Calculated properties

We ran HSE06 hybrid DFT on SrCdSn2O6 (R3) (remark: doubtful: it includes the strain energy of another functional's geometry) and found that its energy of mixing from CdSnO3 and SrSnO3 in the R-3 structure is -1.453 meV/atom.